First-principles data

* Ga₂Al₅N₇ in C2/m: DD-r²SCANH calculated max. energy gap near EF 5.129 eV, calculated energy gap between occupied and unoccupied states 5.129 eV
* MgSnSi₂O₆ in R3, nanosheet, 3 ML: r²SCAN+rVV10 electron effective mass m* 1.11 m₀
* Co₂Pt₃Ni₄(001) slab in C2/m, 11.1 Å thick: PBEsol net magnetic moment μ 0.86 μB/atom
* BaCaO₂ in Pnma: HSE06 unit-cell parameter a 6.248 angstrom, length of lattice vector b 3.708 angstrom, c-axis length 12.13 angstrom, ρ_calc 4.947 g/cm³, average nearest-neighbour interatomic distance 2.407 angstrom, shortest interatomic distance 2.294 angstrom
* Co₂Ni₈Zn(100) slab in C2/m, 12.2 Å thick: HISS (remark: doubtful: the cells may be in different spin or electronic states, so their differences needn't come from the stated change) vacuum work function 4.24 eV
* FeNi₄, film, in (100) orientation,, roughly 7 Å in thickness, a {211} face of the cubic parent, outermost nickel substituted with platinum: LDA average DOS within approximately ±0.2 eV of the Fermi level 1.418 states/eV per atom, spin polarization around the Fermi energy -52.19 %, largest local spin magnetic moment μ_spin 2.665 μ_B
* Ir₂SnPb in Amm2: MACE-MPA-0 (machine-learned potential) energy relative to the composition-weighted average of IrSn and IrPb in their P63/mmc forms 9.217 meV atom⁻¹
* L12 CrPd3 in Pm-3m: HSE06 largest local spin magnetic moment μ_spin 3.793 μ_B
* Hf2Ni2GaBi in I-42d: PBEsol compression modulus 134 GPa
* MoPd₃ in I4/mmm, neutral Va_Mo, Mo-rich limit, 36-atom supercell: PET-OMat-S (machine-learned potential) E_form 0.77 eV
* GaAl₂BP₄(11-20) slab in P3m1, 5.5 Å thick: HSE03 E_vac − E_CBM 4.65 eV
* Ga₃TeSeS, Al_Ga (next to 1 Ga, 1 S and 2 Te) in a sheet, x_Al = 16.7%: HSE06 (remark: doubtful) valence band maximum below the vacuum level 5.80 eV
* Ta₂W₃TiC₆ in P4mm, Ta-site vanadium (site 2 of 2), 1 out of 8: r2SCAN average DOS within approximately ±0.4 eV of the Fermi level 0.401 states/eV per atom
* Ge₉C in Cm: PBEsol lowest optical phonon frequency at Γ (imaginary shown as negative) 67.30 cm-1
* CdHfF6, (001) film, about 8 Å thick, with Br for the outermost F: PBEsol E_vac − E_CBM 4.66 eV
* Pt₄Si(100) slab in P4/nmm, 7.9 Å thick: r²SCAN+D3(BJ) surface energy γ 2.29 J m-2
* PdCu₄Ni₂ in P-1: r²SCAN+rVV10 average DOS within approximately ±0.4 eV of the Fermi level 0.876 states/eV per atom
* AgAuCl₄, nanosheet: r²SCAN+SOC valence band maximum below the vacuum level 6.98 eV
* Au₅Zn₂Ga₂(100) slab in C2/m, 13.8 Å thick: PBEsol surface energy γ 0.85 J m-2
* LaSO(110) slab in Cmce, 8.0 Å thick: PBEsol+D3(BJ) (remark: doubtful: it includes the strain energy of another functional's geometry) surface energy γ 1.42 J m-2
* Sn2Pt2S5Se3 in P3m1, neutral S-on-Pt antisite (next to 6 S), 36-atom cell: HSE06+D3 calculated max. energy gap near EF 0.912 eV, calculated energy gap between occupied and unoccupied states 0.912 eV
* Rh₅Al in Cmmm, Pb_Al, 1 out of 6: vdW-DF3-opt1 average DOS within approximately ±0.4 eV of the Fermi level 1.163 states/eV per atom
* Sc2HfB6 in P6/mmm, neutral B vacancy, 27-atom cell: HISS average DOS within approximately ±0.4 eV of the Fermi level 0.235 states/eV per atom
* FeSi2 in P4/mmm, Li substituting for Fe, 1 in 8: HSE06 substitution energy 0.90 eV